r2SCAN on HSE06 geometries predicts that the Fᵢ–Ba_Hf complex in monoclinic hafnium(IV) oxide (charge 0, spin 1/2, about C1 symmetry, nucleus: O with 1 O at 1.45 Å, 2 Hf at 2.09 to 2.77 Å and 1 Ba at 2.70 Å, part of the defect, 4.78 Å from the atom with the most spin) (remark: a lower, rearranged state exists) has a ¹⁷O CQ of -19.9 MHz and a local spin population from Voronoi analysis of 0.009 electrons. PBEsol on HSE06 geometries predicts that the point defect Pd_Al in α-aluminum(III) oxide (charge -2, spin 1/2, about C1 symmetry, nucleus: O with 3 Al at 1.80 to 1.92 Å and 1 Pd at 2.30 Å, 2.3 Å from the atom with the most spin) (remark: the sign means little, as η is near 1) has a ¹⁷O CQ of 1.83 MHz.